Calculated properties

Task: estimate the DFT-PBE result for the ordered Hg0.5Zn0.5Se(11-20) surface (space group P3m1, #156) (4.2 Å thin film).
Answer: E_vac − E_CBM 3.90 eV

Q: What does PBE0@PBE give for the rock-salt lead selenide(001) surface (12.4 Å thin film)?
A: The E_vac − E_CBM is 3.12 eV.
In the lab, PbSe (Fm-3m) shows an electron affinity of 4.2 eV.

Task: estimate the SCAN result for the ordered Sc0.5Al0.5N(110) surface (space group P4/mmm, #123) (8.6 Å thin film).
Answer: E_vac − E_CBM 1.96 eV

Q: What does DFT-PBEsol give for a (11-20)-oriented surface of magnesium lanthanum titanium oxide (MgLa2TiO6) (space group R-3, #148) (5.6 Å thin film)?
A: The E_vac − E_CBM is 2.37 eV.